A Zr atom (in a molecule with no bond to the surface; bonded to 4 N) of intact adsorbed Zr(NEtMe)4 on β-Si3N4(0001) surface with 6.0 NH2 and 6.0 NH groups per nm² (θ = 0.67 nm⁻²) was studied in r²SCAN+rVV10, where its length of the shortest zirconium–nitrogen bond equals 2.06 Å, its maximum Zr–N bond length equals 2.08 Å and its height h above the top non-H atom of the adsorbate-free slab equals 3.7 Å.